First-principles data

formula  symmetry  functional  remark  heat of formation [eV atom⁻¹]
rhombohedral Zn2CdTeO6  #146  PBEsol  -  -1.3
tetragonal hafnium zirconium gallium antimonide (HfZr3Ga4Sb4)  #107  HSE06  -  -0.5
cubic barium scandium ruthenium oxide (Ba2ScRuO6)  #225  WC  not the ground state; doubtful: it includes the strain energy of another functional's geometry  -2.8
SrScZn2Ga2  P-3m1  LDA  -  -0.5
ZrGe4SiN8  R3m  SCAN+rVV10  -  -0.4
tetragonal barium silver chloride (BaAg2Cl8)  #97  SevenNet-l3i5 (machine-learned potential)  -  -0.8
orthorhombic Cs-Zn-Sn compound Cs2ZnSn  #63  SCAN  -  -0.2
cubic yttrium aluminum fluoride (YAlF6)  #225  TM  -  -3.9